| Formula | Space group | Functional | Average volume per atom [Å^3/atom] |
|---|---|---|---|
| Ir4MnCrTi6 | Amm2, no. 38 | DFT (PBEsol) | 14 |
| La3GaAl4O12 | Cm | r2SCAN meta-GGA | 13 |
| Cu4Al4RhAg | P4/m, no. 83 | SCAN+rVV10 | 13 |
| Sn3Ti3Zr2Hf | Amm2, no. 38 | DFT (PBEsol) | 20 |